the static χ⁽²⁾, static, by perturbation theory run on syngenite K2Ca(SO4)2·H2O finished: largest static nonlinear optical coefficient d for parallel polarisations = 0.00 pm/V, powder-averaged static SHG coefficient = 0.00 pm/V